First-principles data

According to rev-vdW-DF2, the elementary step Ir(CH2CHCH2)(CO)* + * → Ir(CH2CHCH2)* + CO* on Ir(100) has a TS Ir···C distance (bond cleavage) of 2.53 Å, a magnitude of the imaginary vibrational wavenumber at the saddle point, slab kept rigid of 99 cm^-1, a net Bader charge of the adsorbate at the transition state of 0.02 e and a change in forward activation energy on including zero-point energy of 0.05 eV.